Computed values

We ran DFT-r2SCAN on monoclinic Cu5Zn2Al2 (No. 12) and found that its average Bader volume of Cu is 14.0 Å^3, its average Bader volume of Zn is 13.2 Å^3 and its average Bader volume of Al is 8.0 Å^3. We ran r²SCAN+rVV10 on BaPt2BiSb (P21/m) and found that its average Bader volume of Ba is 25.4 Å^3, its average Bader volume of Pt is 25.5 Å^3, its average Bader volume of Bi is 25.2 Å^3 and its average Bader volume of Sb is 22.7 Å^3. We ran DFT-r2SCAN on rhombohedral Ti2Pd3Au3 (No. 155) and found that its average Bader volume of Ti is 10.0 Å^3, its average Bader volume of Pd is 17.1 Å^3 and its average Bader volume of Au is 19.4 Å^3. When ScHfPd2Al4 (Amm2) is calculated with DFT-r2SCAN, the average Bader volume of Sc is 11.6 Å^3, the average Bader volume of Hf is 16.0 Å^3, the average Bader volume of Pd is 29.7 Å^3 and the average Bader volume of Al is 12.1 Å^3. We ran DFT-r2SCAN on orthorhombic NiTiVS4 (No. 74) and found that its average Bader volume of Ni is 12.6 Å^3, its average Bader volume of Ti is 9.1 Å^3, its average Bader volume of V is 9.5 Å^3 and its average Bader volume of S is 22.1 Å^3. We ran DFT-r2SCAN on monoclinic BaPt2In3 (No. 12) and found that its average Bader volume of Ba is 26.1 Å^3, its average Bader volume of Pt is 27.6 Å^3 and its average Bader volume of In is 20.9 Å^3. We ran r²SCAN+rVV10 on Cu6TiNbTe8 (P-4m2) and found that its average Bader volume of Cu is 16.1 Å^3, its average Bader volume of Ti is 11.2 Å^3, its average Bader volume of Nb is 15.8 Å^3 and its average Bader volume of Te is 35.5 Å^3. When tetragonal YMg4Pt15 (No. 123) is calculated with DFT-r2SCAN, the average Bader volume of Y is 11.9 Å^3, the average Bader volume of Mg is 4.9 Å^3 and the average Bader volume of Pt is 18.7 Å^3.